Simulation summary

We ran r2SCAN on a (061)-oriented surface of PtAl12 [Cmmm, no. 65] and found that its γ_surf is 1.02 J/m².

We ran r2SCAN on a (100)-oriented surface of orthorhombic samarium monoaluminate and found that its γ_surf is 1.81 J/m².

When a (10-11)-oriented surface of BaAgP [P6_3/mmc, no. 194] is calculated with r2SCAN, the γ_surf is 0.71 J/m².

We ran r2SCAN on the (111) surface of ScW2 [Fd-3m] and found that its γ_surf is 2.60 J/m².

When a (201)-oriented surface of Y2MgNi2 [P4/mbm, no. 127] (non-spin-polarized) is calculated with r2SCAN, the γ_surf is 1.18 J/m².

When a (20-25)-oriented surface of LiAc2Rh3 [R-3m, no. 166] is calculated with r2SCAN, the γ_surf is 0.94 J/m².

When the (0001) surface of PbNbS2 [P3m1] is calculated with r2SCAN, the γ_surf is 0.06 J/m².

When a (001)-oriented surface of SrMo2N3 [C2/m, no. 12] (same orientation, cut at a different position) is calculated with r²SCAN+rVV10, the γ_surf is 1.52 J/m².

When a (111)-oriented surface of LiIrAl2 [Fm-3m, no. 225] is calculated with PBE, the γ_surf is 1.24 J/m².

We ran r2SCAN on a (001)-oriented surface of ThRu2Ge2 [I4/mmm, no. 139] (same orientation, cut at a different position) and found that its γ_surf is 1.36 J/m².

We ran PBE on a (103)-oriented surface of LaAuAl3 [I4mm, no. 107] and found that its γ_surf is 1.24 J/m².

We ran r2SCAN on a (001)-oriented surface of Ca3Pd4Si4 [I4/mmm, no. 139] and found that its γ_surf is 0.55 J/m².

When a (111)-oriented surface of RhPb [Pm-3m, no. 221] is calculated with r²SCAN+rVV10, the γ_surf is 0.70 J/m².

When the (331) surface of YPdTe [F-43m] is calculated with r²SCAN+rVV10, the γ_surf is 0.67 J/m².

When a (0001)-oriented surface of MoSi2N4 [P6_3/mmc, no. 194] is calculated with r²SCAN+rVV10, the γ_surf is 0.23 J/m².

We ran r²SCAN+rVV10 on the (101) surface of CsRb2BN2 [P42/mnm] (another cut) (remark: may be polar) and found that its γ_surf is 0.38 J/m².

We ran r2SCAN on a (010)-oriented surface of Rh2Si [Pnma, no. 62] and found that its γ_surf is 2.19 J/m².

We ran PBE on a (310)-oriented surface of antiperovskite Sc3InN and found that its γ_surf is 1.64 J/m².

When a (0001)-oriented surface of Zr2CdC [P6_3/mmc, no. 194] is calculated with r²SCAN+rVV10, the γ_surf is 1.59 J/m².

When a (10-12)-oriented surface of osmium monoboride [P6_3/mmc, no. 194] is calculated with PBE, the γ_surf is 2.08 J/m².

When a (0001)-oriented surface of RbTh3As4 [R-3m, no. 166] is calculated with PBE, the γ_surf is 0.40 J/m².

When a (0001)-oriented surface of WSiO5 [P321, no. 150] is calculated with r²SCAN+rVV10, the γ_surf is 0.82 J/m².

We ran r2SCAN on a (10-10)-oriented surface of ZnAl2Rh2O7 [P6_3mc, no. 186] and found that its γ_surf is 2.18 J/m².

We ran r²SCAN+rVV10 on a (100)-oriented surface of lithium cyanide [Pnma, no. 62] and found that its γ_surf is 0.34 J/m².